## HfClF₃ (I4mm)
DD-r²SCANH with spin-orbit coupling results
DD-r2SCANH minimum direct gap minus fundamental gap: 0.00 eV

## MnCr2VSe6 (R-3)
r2SCAN results
total magnetic moment per atom: 1.20 μB per atom

## VIrO₄ (P2₁2₁2)
r2SCAN results
V/N: 9.9 A^3/atom

## Pd₂NiTi (Cmcm), no spin
r2SCAN results
theoretical density: 9.69 g/cm³
cohesive energy per atom: 4.93 eV per atom
N(E_F): 0.38 per eV per atom

## LuRbO₂ (R-3m)
an optimally tuned hybrid (PBE-based, with a spin-orbit correction) results
computed optimally tuned hybrid-functional separation between the lowest direct gap and the fundamental gap: 0.12 eV

## AlSc₄As (I4mm)
r2SCAN results
V/N: 21.2 A^3/atom

## HgCl (I4/mmm)
HSE06 results
computed band gap: 3.44 eV
observed: band gap 3.5 eV

## CuRb₂F₄ (Cmce)
PBE results
theoretical density: 4.01 g/cm³
energy relative to competing phases: -23 meV per atom
cohesive energy per atom: 3.65 eV per atom

## EuAu2Al2 (P4/nmm)
r2SCAN results
ΔH_f: -0.73 eV per atom

## HfNbOsB (Amm2)
r2SCAN results
theoretical density: 13.70 g/cm³
energy relative to competing phases: 100 meV per atom
cohesive energy per atom: 7.49 eV per atom
N(E_F): 0.21 per eV per atom

## Be₃Co (I4/mmm)
r2SCAN results
theoretical density: 4.29 g/cm³
energy relative to competing phases: -53 meV per atom
cohesive energy per atom: 4.25 eV per atom
N(E_F): 0.10 per eV per atom

## Y2Ir3Si5 (Ibam)
PBE results
total magnetic moment per atom: 0.00 μB per atom

## RbTaOF4 (C2/m)
r²SCAN+rVV10 results
shear modulus: 29 GPa
E: 70 GPa

## Ba₂TlSbO₆ (R-3)
DD-r²SCANH with spin-orbit coupling results
computed band gap: 2.06 eV

## BeNiTa₄ (I422)
r2SCAN results
bulk modulus: 213 GPa

## EuAgBi (Pnma)
r2SCAN results
theoretical density: 9.29 g/cm³
energy relative to competing phases: 9 meV per atom
cohesive energy per atom: 3.13 eV per atom
N(E_F): 0.14 per eV per atom